DFT results

Al₂TiO₅ (space group No. 2), nonmagnetic calculation by r2SCAN => calculated minimum direct energy gap 2.57 eV
MgAgP (space group No. 216) by r2SCAN => D_calc 4.77 g/cc, E_hull (compound itself excluded from the hull) 73 meV/atom, energy of cohesion 3.06 eV atom⁻¹